Simulation summary

formula; space group; system; theory; remark; result
In5GaAlP7; R3m; neutral P vacancy (site 7 of 7), 42-atom cell; r2SCAN+D3(BJ)-ATM; doubtful: the moment doesn't fit the electron count, so bands are partly filled on this k-mesh; "total spin magnetic moment of the cell 0.875 μB; largest on-site spin moment 0.096 μB"
Ti2CoGa; P4/mmm, tetragonal; -; GGA-PBEsol; -; DOS within ~0.4 eV of EF 1.026 states/eV per atom
Ti2Ta3Si4; P2_1/c, monoclinic; -; rMS-RPBEl; doubtful: it includes the strain energy of another functional's geometry; formation energy from the elements -0.63 eV/atom
Nb2NiSi2; Immm, orthorhombic; -; r²SCAN; -; "lattice constant a 3.627 Å; unit-cell parameter b 5.039 Å; unit cell dimension c 7.734 Å"
AgLaO2; R-3m, rhombohedral; -; GGA-PBEsol; -; bulk modulus B 102 GPa
Ta2Fe3Co; P6_3/mmc, hexagonal; (10-10) slab, film 8.1 angstroms in thickness; HSE03; -; magnetization M 1.65 μB per atom
AuAlClBr3; P1, triclinic; isolated sheet, 2-layer; r2SCAN+D4; -; energy of cleavage 0.18 J/m^2
La2PtPd; -; thin (11-20)-oriented layer, approximately 8 Å thick, {110} in cubic notation; GGA-PBEsol; -; WF 3.35 eV
HfPd2P2; P-3m1, trigonal; -; r²SCAN; -; V/N 16.3 A^3/atom
Ca4Ag2ZnGa; R-3m; -; r²SCAN; -; formation energy from the elements -0.32 eV/atom
Ga2AlP3; P3m1; In substituting for Al (site 1 of 2), 1 in 8; GGA-PBEsol; -; energy of substitution 0.89 eV
TiMn2Ga3; -; thin (100)-oriented layer, approximately 8 Å in thickness, {110}-oriented in the parent tetragonal frame, aluminum in place of the outermost gallium; GGA-PBEsol; -; "DOS within ~0.2 eV of EF 0.633 states/eV per atom; spin polarization near the Fermi level -5.67 %; largest on-site spin moment 2.702 μB"